Calculated properties

| Crystal | Space group | Functional | Remark | Alloy formation enthalpy from the Imm2 parent compounds W$_2$VReS$_8$ and Mo$_2$VReS$_8$ [meV per atom] |
|---|---|---|---|---|
| MoWVReS$_8$ | Cm | MACE-MPA-0 (machine-learned potential) | doubtful: it includes the strain energy of another functional's geometry | -0.608 |